Computed values

1. trigonal SrMg2Sb2 [P-3m1, No. 164]: HSE06 theoretical energy band gap 1.5 eV
2. Ga2Al2PAs3 [Pmm2]: PBEsol theoretical energy band gap 1.1 eV